DFT results

β-Si$_{3}$N$_{4}$(0001) with 6.0 Si-H/nm² and 6.0 NH/nm², reaction Si-H* + MoCl5 → Si-Cl* + MoHCl4, A = 1.50 nm², P = 10 Pa
functional: transition-state theory on r²SCAN+rVV10
remark: this method missed its lab check on sticking probabilities; includes a rearrangement of the surface; the adsorbed molecule has a nearly broken bond; with estimated vibrations
log₁₀ of the net reaction rate per surface site (s⁻¹) at 150 °C, side reactions ignored: -5.8
log₁₀ of the net reaction rate per surface site (s⁻¹) at 250 °C, side reactions ignored: -5.0
log₁₀ of the net reaction rate per surface site (s⁻¹) at 350 °C, side reactions ignored: -4.4
log₁₀ of the net reaction rate per surface site (s⁻¹) at 450 °C, side reactions ignored: -4.0

TiN(100) (clean surface), tricarbonyl(trimethylenemethane)ruthenium adsorbed on a full inhibitor layer of 1,2-ethanedithiol (bound by ethanedithiol → C2H5S2* + ½ H2; 3.4 per nm²), cell footprint 1.78 nm²
functional: transition-state theory on optB88-vdW//r²SCAN+rVV10
remark: not checked against measurements; its electronic state is in doubt; the reference layer relaxed to a lower form; with estimated vibrations
log10 of the rate constant for non-dissociative desorption in s⁻¹ at 150 °C: 11.9
log10 of the rate constant for non-dissociative desorption in s⁻¹ at 250 °C: 13.0